{"compound": "Tl6SeS2", "space_group": "P31m", "method": "r2SCAN+rVV10", "m_h (∥ ab) [m0]": 1.4, "c-axis hole mass m_h,c [m0]": 0.41}
{"compound": "monoclinic Na5 O6 Re1", "space_group": "C2/m", "method": "r2SCAN", "m_h* (2° from c) [m0]": 11, "valence-band hole effective mass at an angle of 2° to the reciprocal axis a* [m0]": 17, "hole eff. mass (b direction) [m0]": 28}